Calculated properties

According to DFT (PBEsol), a (001) film of AgCl (about 11 Å thick, with Au for the outermost Ag) has an average nearest-neighbour interatomic distance of 2.724 Å, a thickness t measured between outermost atomic centres of 8.389 Å and a nearest-neighbour distance from a substitution site to the rest of the slab of 2.724 Å.